{"compound": "monoclinic ZrMoS₄ (zirconium molybdenum sulfide)", "space_group": "Cm, monoclinic", "method": "r2SCAN+D3(BJ)-ATM", "density of states within about 0.2 eV of the Fermi energy [states/eV per atom]": 0.540}
{"compound": "cubic intermetallic TiNiCoAl", "space_group": "F4̄3m, cubic", "system": "at 8 GPa", "method": "r2SCAN", "density of states within about 0.2 eV of the Fermi energy [states/eV per atom]": 0.849, "average Fermi velocity [10⁵ m/s]": 2.791}